First-principles data

| Compound | Space group | Method | Computed E_g [eV] | lab value |
|---|---|---|---|---|
| Rb4ICl3 | I4/mmm, no. 139 | HSE06 | 5.45 | - |
| Ba4Ga3Si | Pmm2, no. 25 | r2SCAN | 0.00 | - |
| Li2PbUCl8 | P-1, no. 2 | HSE06 | 3.13 | - |
| infinite-layer SrCuO2 | - | HSE06 | 2.06 | SrCuO2 (phase not stated): optical gap 1.8 eV (charge-transfer gap) |